According to r2SCAN, CuPtRuTi (space group No. 47) has an average atomic basin volume of titanium from Bader analysis of 8.9 Å³, an average atomic basin volume of ruthenium from Bader analysis of 16.4 Å³, an average atomic basin volume of platinum from Bader analysis of 18.8 Å³ and an average atomic basin volume of copper from Bader analysis of 11.2 Å³.